According to r2SCAN, PtIrLa2 (space group P-3m1) has a volume of 25.9 Å³ per atom.

According to r2SCAN, AlPt2Mg4Ge (space group P-6m2) has a volume of 17.6 Å³ per atom.